compound & space group & case & method & remark & result \\
\hline
Hf2VRu3Si3 & Amm2 & - & SCAN & - & density of states within about 0.2 eV of the Fermi level 0.453 states/eV per atom; spin polarisation near the Fermi level 26.64 %; largest spin moment on one atom 1.497 μB \\
NiAs-type nickel monosulfide & - & (0001) biaxial strain, ε = +2.4% & r2SCAN meta-GGA & - & density of states within about 0.2 eV of the Fermi level 0.659 states/eV per atom; mean Fermi velocity 3.466 10⁵ m/s; energy relative to the unstrained cell 11.08 meV/atom; mean in-plane stress, positive in tension 5.536 GPa \\
SnNiCuAg & #216 & - & LAK & - & density of states within about 0.2 eV of the Fermi level 0.362 states/eV per atom; mean Fermi velocity 9.165 10⁵ m/s \\
SnZrS4 & #115 & under 2 GPa & GGA-PBEsol & doubtful & density of states within about 0.2 eV of the Fermi level 0.108 states/eV per atom \\
PbLiGe & #194 & - & r2SCAN meta-GGA & doubtful & density of states within about 0.2 eV of the Fermi level 0.374 states/eV per atom \\
Al2RuCo & #123 & [001] axis strained by +3%, remaining dimensions unchanged & GGA-PBEsol & - & density of states within about 0.2 eV of the Fermi level 0.555 states/eV per atom; mean Fermi velocity 3.951 10⁵ m/s; energy relative to the unstrained cell 11.08 meV/atom; uniaxial stress, positive in tension 9.148 GPa \\
MoReS4 & - & sheet & DFT-LDA & - & density of states within about 0.2 eV of the Fermi level 0.483 states/eV per atom \\
CuCd2GeO4 & #8 & in the Mg2CuGeO4 lattice & GGA-PBE & doubtful: a control may not isolate what it is meant to, or may not be quite as described & density of states within about 0.2 eV of the Fermi level 0.095 states/eV per atom \\
NiPtFe2 & #123 & - & r2SCAN meta-GGA & - & density of states within about 0.2 eV of the Fermi level 0.585 states/eV per atom; mean Fermi velocity 4.778 10⁵ m/s; spin polarisation near the Fermi level -52.43 %; largest spin moment on one atom 3.203 μB \\
Bi2CuAgLi4 & #160 & - & PBEsol+D3(BJ) & - & density of states within about 0.2 eV of the Fermi level 0.061 states/eV per atom \\
Ru2LaKS6 & #123 & - & vdW-DF-cx & - & density of states within about 0.2 eV of the Fermi level 1.044 states/eV per atom \\
ordered Ta0.2Nb0.8N & #166 & under 16 GPa & GGA-PBE & - & density of states within about 0.2 eV of the Fermi level 0.431 states/eV per atom \\
B2 RuV & - & - & DFT-LDA & - & density of states within about 0.2 eV of the Fermi level 1.494 states/eV per atom; mean Fermi velocity 3.257 10⁵ m/s \\
Ru3LuC & #221 & under biaxial strain of +2.4% in the (110) plane, other dimensions fixed & r2SCAN meta-GGA & - & density of states within about 0.2 eV of the Fermi level 0.610 states/eV per atom; energy relative to the unstrained cell 26.88 meV/atom; mean in-plane stress, positive in tension 12.16 GPa \\
Ni2Ru3 & #123 & - & GGA-PBE & doubtful & density of states within about 0.2 eV of the Fermi level 1.390 states/eV per atom \\
CoCaO3 & #221 & under 12 GPa & revPBE & - & density of states within about 0.2 eV of the Fermi level 0.633 states/eV per atom; spin polarisation near the Fermi level -76.99 %; largest spin moment on one atom 1.727 μB \\
LuCoMnO4 & R3m & - & GGA-PBE & doubtful & density of states within about 0.2 eV of the Fermi level 0.143 states/eV per atom; spin polarisation near the Fermi level -46.49 % \\
KSbP2 & Fd-3m & - & GGA-PBEsol & - & density of states within about 0.2 eV of the Fermi level 0.868 states/eV per atom \\
ordered Si0.5Sn0.5 & #119 & - & r2SCAN meta-GGA & - & density of states within about 0.2 eV of the Fermi level 0.377 states/eV per atom; mean Fermi velocity 12.87 10⁵ m/s \\
PbGeBiAs & #160 & - & r2SCAN meta-GGA & - & density of states within about 0.2 eV of the Fermi level 0.318 states/eV per atom; mean Fermi velocity 10.72 10⁵ m/s \\
ordered NbS0.5Se1.5 & - & freestanding sheet & GGA-PBEsol & - & density of states within about 0.2 eV of the Fermi level 0.803 states/eV per atom \\
Ge2SbGaTe5 & #156 & (0001) biaxial strain, ε = -1.2% & rev-vdW-DF2 & - & density of states within about 0.2 eV of the Fermi level 0.327 states/eV per atom; energy relative to the unstrained cell 1.874 meV/atom; mean in-plane stress, positive in tension -0.866 GPa \\
Cu2Sc & #139 & - & PBE+rVV10L & - & density of states within about 0.2 eV of the Fermi level 0.398 states/eV per atom; mean Fermi velocity 4.960 10⁵ m/s \\
NiCo2Mn & #25 & - & DFT-LDA & - & density of states within about 0.2 eV of the Fermi level 1.627 states/eV per atom; mean Fermi velocity 1.677 10⁵ m/s; spin polarisation near the Fermi level 21.43 %; largest spin moment on one atom 1.952 μB \\
TaTi2HfSi4 & #47 & under 16 GPa & DFT-LDA & - & density of states within about 0.2 eV of the Fermi level 0.507 states/eV per atom \\
WTi & #65 & uniaxial [010] strain of -1.5% & GGA-PBE & - & density of states within about 0.2 eV of the Fermi level 1.414 states/eV per atom; mean Fermi velocity 3.945 10⁵ m/s; energy relative to the unstrained cell 2.919 meV/atom; uniaxial stress, positive in tension -3.570 GPa \\
Al3Sn & I4/mmm & - & AM05 & - & density of states within about 0.2 eV of the Fermi level 0.434 states/eV per atom \\
Y2SbTe2S & #164 & - & GGA-PBE & - & density of states within about 0.2 eV of the Fermi level 0.531 states/eV per atom \\
Pt3Zn3Ga2 & Pmm2 & on the lattice of Pt3Zn3Sn2 & GGA-PBE & - & density of states within about 0.2 eV of the Fermi level 0.367 states/eV per atom \\
WVN2 & #187 & - & SCAN & - & density of states within about 0.2 eV of the Fermi level 0.485 states/eV per atom; mean Fermi velocity 4.455 10⁵ m/s \\
OsZr & Pm-3m & - & GGA-PBE & - & density of states within about 0.2 eV of the Fermi level 0.199 states/eV per atom; mean Fermi velocity 9.132 10⁵ m/s \\
CsHgIBr2 & P4/mmm & - & GGA-PBE & - & density of states within about 0.2 eV of the Fermi level 0.165 states/eV per atom; shear modulus (Hill average) 7.73 GPa; Young's modulus (Hill average) 20.64 GPa; elastic constant C11 32.62 GPa; elastic constant C12 15.87 GPa; elastic constant C13 13.53 GPa \\